Simulation summary

* Li₃TaO₄ (lithium orthotantalate) (P2/c, monoclinic), N-for-O substitution (N(O)) (5-fold site), 1 out of 16: SevenNet-l3i5 (machine-learned potential) substitution energy 5.09 eV
* In₅GaN₆ (P2, monoclinic), Sn-for-In substitution (Sn(In)) (site 2 of 3), 1 out of 10: r²SCAN substitution energy 0.67 eV
* InAl₄P₂As₃ (Imm2, orthorhombic), Sn-for-Al substitution (Sn(Al)) (site 1 of 4), 1 out of 12: r²SCAN substitution energy 2.24 eV
* In₃Te₄ (R3̄m, rhombohedral), Au-for-In substitution (Au(In)) (site 2 of 2), 1 out of 12: r²SCAN (remark: doubtful: it includes the strain energy of another functional's geometry) substitution energy 1.34 eV
* antiperovskite Sm₃AlC, Si-for-Al substitution (Si(Al)), 1 out of 8: r²SCAN substitution energy -0.72 eV
* YPtPdIn (F4̄3m, cubic), Cu-for-Pt substitution (Cu(Pt)), 1 out of 8: r2SCAN+SOC (remark: doubtful: it includes the strain energy of another functional's geometry) substitution energy 1.41 eV
* HfV6Ge6 (P6/mmm), Mo substituting for V, 1 in 18: MACE-MPA-0 (machine-learned potential) substitution energy 0.60 eV
* MoAl5 (C2/c), Mn substituting for Al (next to 9 Al and 3 Mo), 1 in 30: GGA-PBEsol substitution energy 0.34 eV
* SiSSe (P1̄, triclinic), Cl-for-S substitution (Cl(S)), 1 out of 12: r2SCAN+D3(BJ) substitution energy 0.86 eV
* Ti5Rh (P4/mmm), Mn substituting for Ti (next to 1 Rh and 12 Ti), 1 in 20: PET-OMat-S (machine-learned potential) substitution energy -0.47 eV
* Co2NiGa3 (P4/mmm), Fe substituting for Co, 1 in 8: HSE06 (remark: doubtful: it includes the strain energy of another functional's geometry) substitution energy 1.13 eV
* TlPdF₃ (Pm3̄m, cubic), In-for-Tl substitution (In(Tl)), 1 out of 8: r2SCAN+SOC substitution energy 0.39 eV